DFT results

Q: What does DFT (r2SCAN) give for Zr substituting for Hf in HfNbCN (R3m) (14.3% Zr)?
A: The density of states within about 0.4 eV of the Fermi energy is 0.310 states/eV per atom.

Q: What does DFT (PBEsol) give for the V_Pt (q = 0) defect in orthorhombic PtZrSi2 (Pmc2_1) (32-site supercell)?
A: The density of states within about 0.4 eV of the Fermi energy is 0.469 states/eV per atom.

Q: What does vdW-DF-cx give for P substituting for N in δ′-Ti2N (I41/amd) (1 in 10)?
A: The density of states within about 0.4 eV of the Fermi energy is 0.541 states/eV per atom.

Task: estimate the DFT-LDA result for the In_Sn defect in α-stannous oxide (P4/nmm) (In doping level: 25%).
Answer: density of states within about 0.4 eV of the Fermi energy 0.165 states/eV per atom

Q: What does r²SCAN+D3(BJ) give for TaNb3S4Se4 (P3m1) (remark: doubtful)?
A: The density of states within about 0.4 eV of the Fermi energy is 0.663 states/eV per atom.

Task: estimate the DFT (r2SCAN) result for the C_B defect (site 2 of 3) in orthorhombic TiThB4 (Cmmm) (C doping level: 12.5%).
Answer: density of states within about 0.4 eV of the Fermi energy 0.241 states/eV per atom

Q: What does DFT (r2SCAN) give for the Sb_Mo defect in trigonal MoNbCN (P3m1) (Sb doping level: 25%)?
A: The density of states within about 0.4 eV of the Fermi energy is 0.418 states/eV per atom.

Q: What does DFT (PBE) give for orthorhombic palladium monosilicide?
A: The density of states within about 0.4 eV of the Fermi energy is 0.286 states/eV per atom.

Task: estimate the DFT (r2SCAN) result for orthorhombic chromium monoboride.
Answer: density of states within about 0.4 eV of the Fermi energy 0.620 states/eV per atom

Task: estimate the DFT (PBE) result for the H_i (q = 0) defect in hexagonal close-packed rhodium metal (36-site supercell).
Answer: density of states within about 0.4 eV of the Fermi energy 1.680 states/eV per atom

Task: estimate the DFT-LDA result for ZrNiAl-type AlPdY (remark: doubtful: it relaxed to a cell whose proportions differ from the given one's by over 8%).
Answer: density of states within about 0.4 eV of the Fermi energy 0.660 states/eV per atom

Q: What does DFT (PBEsol) give for the Au_Ir defect in hcp iridium (sublattice concentration 1/36)?
A: The density of states within about 0.4 eV of the Fermi energy is 1.184 states/eV per atom.

Task: estimate the DFT (PBE) result for the S_P defect in hexagonal MoP (molybdenum phosphide) (P-6m2) (S doping level: 12.5%).
Answer: density of states within about 0.4 eV of the Fermi energy 0.397 states/eV per atom

Q: What does DFT (PBE) give for the Si_In defect (site 3 of 3) in tetragonal In5P3Bi2 (I-4m2) (Si doping level: 10%)?
A: The density of states within about 0.4 eV of the Fermi energy is 0.153 states/eV per atom.

Q: What does DFT-LDA give for trigonal VNbTaN3 (P3m1)?
A: The density of states within about 0.4 eV of the Fermi energy is 0.151 states/eV per atom.

Task: estimate the DFT (PBE) result for the Si_N defect (site 2 of 3) in monoclinic B4N3P (Cm) (sublattice concentration 1/15).
Answer: density of states within about 0.4 eV of the Fermi energy 0.079 states/eV per atom

Q: What does rSCAN give for the Ga_Si defect in tetragonal SiGe2C (P-4m2) (sublattice concentration 1/8)?
A: The density of states within about 0.4 eV of the Fermi energy is 0.136 states/eV per atom.

Q: What does DFT (PBE) give for the Ga_Sn defect in zinc-blende SnGe (sublattice concentration 1/16) (remark: doubtful)?
A: The density of states within about 0.4 eV of the Fermi energy is 0.124 states/eV per atom.

Q: What does vdW-DF-C09 give for the V_Fe (q = 0) defect in tetragonal FeLiP (P4/nmm) (24-site supercell)?
A: The density of states within about 0.4 eV of the Fermi energy is 0.506 states/eV per atom.

Task: estimate the vdW-DF-cx result for trigonal Sn3Ge2Si (P3m1) (remark: doubtful).
Answer: density of states within about 0.4 eV of the Fermi energy 0.075 states/eV per atom

Task: estimate the DFT (r2SCAN) result for the V_Ti (q = 0) defect in tetragonal TiCu4P2As2 (P4/mmm) (36-site supercell).
Answer: density of states within about 0.4 eV of the Fermi energy 0.363 states/eV per atom

Task: estimate the DFT (PBEsol) result for the V_W (q = 0) defect in hexagonal W3CsO9 (P6/mmm) (26-site supercell).
Answer: density of states within about 0.4 eV of the Fermi energy 0.634 states/eV per atom

Q: What does DFT (PBEsol) give for LaY (P3m1)?
A: The density of states within about 0.4 eV of the Fermi energy is 1.580 states/eV per atom.

Q: What does DFT-LDA give for monoclinic Ti2WNbO8 (Pm)?
A: The density of states within about 0.4 eV of the Fermi energy is 0.424 states/eV per atom.